First-principles data

CuSbTe (Pmn2_1), fixed NiSbTe cell by HSE06 => density of states within about 0.2 eV of the Fermi energy 0.351 states/eV per atom
LaPdGa2Si (I4mm) by PBEsol => density of states within about 0.2 eV of the Fermi energy 0.329 states/eV per atom, GH 46.51 GPa, Hill-averaged Young's modulus 120.6 GPa, elastic stiffness c11 143.4 GPa, elastic stiffness c12 71.48 GPa, elastic stiffness c13 77.92 GPa